formula & symmetry & case & functional & remark & volume [Å^3/atom] \\
\hline
trigonal PbGe$_{4}$C & No. 156 & - & PET-MAD-S 1.6 (machine-learned potential) & - & 21.2 \\
rhombohedral RuCuBi$_{2}$O$_{6}$ (ruthenium copper bismuth oxide) & No. 146 & at 2 gigapascals & HISS & not the ground state & 13.0 \\
SrIrNiB2 & I-4m2 & - & r2SCAN+rVV10 & - & 14.7 \\
Sn7Ge4Si & P3m1 & +0.8% biaxial strain in the (0001) plane & MACE-MPA-0 (machine-learned potential) & - & 30.0 \\
WPd2Ag & P4/mmm & - & vdW-DF3-opt1 & - & 15.4 \\
cubic Nd$_{3}$SiN & No. 221 & - & DFT (PBEsol) & - & 21.6 \\
tetragonal SrCaLa$_{4}$C$_{2}$Sn$_{2}$ & No. 139 & - & hybrid DFT (HSE06) & - & 28.2 \\
monoclinic Cd$_{4}$SeO$_{3}$ & No. 8 & - & DFT (PBEsol) & - & 17.3 \\
B2NP & R3m & +1.5% biaxial strain in the (0001) plane & DFT (PBEsol) & - & 8.9 \\
rhombohedral Al$_{3}$In$_{4}$Sb$_{4}$As$_{3}$ & No. 160 & - & DFT (r2SCAN) & - & 29.7 \\
trigonal NbHfC (niobium hafnium carbide) & No. 156 & - & DFT (r2SCAN) & - & 15.1 \\
rhombohedral ZnMgC$_{2}$N$_{4}$ & No. 166 & (2+2) SL & DFT (r2SCAN) & - & 10.7 \\